Computed values

wurtzite MgS (P63mc, No. 186) | PBEsol on HSE06 bands+SOC | electron mobility (directional average, 300 K): 189.8 cm²/Vs | basal-plane electron mobility at room temperature: 205.4 cm²/Vs | 300 K electron mobility along the crystallographic c-axis: 158.5 cm²/Vs | hole mobility μh at room temperature (averaged over directions): 16.16 cm²/Vs | hole drift mobility μp (⊥ c, T = 300 K): 8.137 cm²/Vs | μh along c at room temperature: 32.20 cm²/Vs
ZrGeSb (P4/nmm) | GGA-PBEsol | density of states N(E) averaged over approximately EF ± 0.2 eV: 0.327 states/eV per atom | ħω_p (directional average): 4.377 eV | bare in-plane plasma frequency ωp,ab: 5.105 eV | intraband plasma frequency ωp (E ∥ c): 2.313 eV | direction-averaged resistivity scaling figure of merit (ρ0λ): 18.35 10⁻¹⁶ Ω m² | basal-plane resistivity scaling figure of merit (ρ0λ): 13.55 10⁻¹⁶ Ω m²